Calculated properties

Q: What does r2SCAN meta-GGA give for Li5Mn3Sb4 (P-43m)?
A: The volume is 22.6 Å³/atom.

Q: What does r²SCAN+U give for Tl3Cr(O2)4 (I-42m, tetragonal)?
A: The volume is 15.6 Å³/atom.